Computed values

Calculations on the (10-1) surface of β-distrontium silicate (P21/c) with r²SCAN yield a semilocal IP of 5.64 eV and a semilocal EA of 0.28 eV.